NiSb₂O₆ (P4₂/mnm, No. 136) was studied in r2SCAN+U shifted to the HSE06 gap, where its refractive index at long wavelengths equals 1.99, its electronic permittivity equals 3.98, its refractive index at 589 nm equals 2.04, its birefringence at long wavelengths equals 0.089, its birefringence at 589 nm equals 0.085 and its Abbe number equals 28.
Within r2SCAN, Pd₄CaP₂ (Cmmm, No. 65) (remark: metallic, and in good metals electrons carry most of the heat) is found to have a bulk over shear modulus of 2.86, a longitudinal sound speed of 5.01 km/s, a transverse sound speed of 2.45 km/s, a mean sound speed of 2.75 km/s, a Debye temperature of 325 K and a minimum lattice thermal conductivity of 0.87 W/(m K).